Computed values

[r2SCAN] MgPt2Au (I4/mmm): ρλ product along the least favorable axis = 11.1 ×10⁻¹⁶ Ω m²
[r2SCAN] Ra3CoN3 (P63/m, No. 176): abs(m_spin) on Co (SOC) = 1.80 μB, abs(m_spin) on N (SOC) = 0.21 μB
[r2SCAN] BaRhPtIn2 (P4/nmm, No. 129): hyperbolic bandwidth = 0.00 eV, absorptive part ε_2 of the interband dielectric function averaged from 800 to 2500 nm = 35
[r2SCAN] PdPtCuIn (I-4m2, No. 119): elastic tensor component C11 = 223 GPa, elastic tensor component C12 = 140 GPa, elastic tensor component C13 = 151 GPa, elastic tensor component C33 = 218 GPa, elastic tensor component C44 = 75.5 GPa, elastic tensor component C66 = 73.4 GPa
[r2SCAN] Ba3CuZn3 (C2/m, No. 12): ΔE_f = -0.1 eV/atom
[r²SCAN+rVV10] MnRhTe4 (P2/m, No. 10): n(Mn 3d) per atom summed over filled states = 5.5, occupied Mn 3d band centre relative to E_F = -3.39 eV, n(Rh 4d) per atom summed over filled states = 8.3, occupied Rh 4d band centre relative to E_F = -2.70 eV, n(Te 5s) per atom summed over filled states = 1.9, occupied Te 5s band centre relative to E_F = -11.46 eV
[r²SCAN+rVV10] Rb2PuBr4F2 (C2/m, No. 12): ΔE_f = -2.4 eV/atom
[HSE06] SrCaBiCmO6 (P-1): calculated bandgap energy = 2.6 eV
[r²SCAN+rVV10] C20H12Cl2N2 (P-1, No. 2): hole effective mass along a direction 20° from [1−1−1] = 2.1 m_0, hole effective mass along a direction 28° from [111] = 2.4 m_0, effective hole mass m_h parallel to [11−1] = 9.1 m_0
[r2SCAN] MnFe2 (Cmcm, No. 63): n(Mn 3d) per atom summed over filled states = 5.7, occupied Mn 3d band centre relative to E_F = -2.44 eV, n(Fe 3d) per atom summed over filled states = 6.7, occupied Fe 3d band centre relative to E_F = -2.69 eV
[r²SCAN+U] Li4Mn3O7 (P-1, No. 2): spin splitting between the valence band edges = 0.00 eV, absolute difference between majority- and minority-spin CBM energies = 0.57 eV
[r2SCAN] Ca2YZn (P4mm, No. 99): G = 20.6 GPa, Young modulus = 50.2 GPa, Poisson's ratio (μ) = 0.22, mass per unit volume = 3.07 g cm⁻³, bulk modulus B = 29.5 GPa, A_U = 0.12